1. intermetallic MnFeNi6 in P4/mmm, tetragonal, +1.6% biaxial strain in the (001) plane: DFT (PBE) strain normal to the (001) plane -1.794 %
2. LaAgTi2O6 (lanthanum silver titanium oxide) in P4/mmm, tetragonal, +3.6% biaxial strain in the (001) plane: DFT (PBE) strain normal to the (001) plane -2.668 %
3. Hf2ZrTiO8 (hafnium zirconium titanium oxide) in P-42m, tetragonal, -3% biaxial strain in the (001) plane: DFT (PBE) strain normal to the (001) plane 2.824 %
4. chalcopyrite CuGaSe2 in I-42d, +0.8% biaxial strain in the (001) plane: DFT (PBEsol) strain normal to the (001) plane -0.983 %
5. Sr2TiNbO6 (strontium titanium niobium oxide) in I4/m, tetragonal, +3% biaxial strain in the (001) plane: DFT (PBE) strain normal to the (001) plane -1.685 %
6. Sr3ZrHf2O9 (strontium zirconium hafnium oxide) in P4/mmm, tetragonal, -1.5% biaxial strain in the (001) plane: DFT (PBEsol) strain normal to the (001) plane 0.655 %
7. LiCuIn2Se4 in I-4, -1% biaxial strain in the (001) plane: DFT (PBEsol) strain normal to the (001) plane 1.254 %
8. intermetallic IrPtAl2 in P4/mmm, tetragonal, +3% biaxial strain in the (001) plane: DFT (PBE) strain normal to the (001) plane -4.650 %
9. BaSrTi2O6 (barium strontium titanium oxide) in Cm, monoclinic, -2% biaxial strain in the (001) plane: DFT (PBEsol) strain normal to the (001) plane 2.810 %
10. EuTa2O6 (europium tantalum oxide) in P4/mmm, tetragonal, -0.8% biaxial strain in the (001) plane: DFT (PBE) strain normal to the (001) plane 0.469 %
11. K2TaNbO6 (potassium tantalum niobium oxide) in P4mm, tetragonal, -0.8% biaxial strain in the (001) plane: DFT (PBE) strain normal to the (001) plane 1.180 %
12. Cs3TiF7 (cesium titanium fluoride) in P4/mbm, tetragonal, +1.2% biaxial strain in the (001) plane: DFT (PBE) strain normal to the (001) plane -1.016 %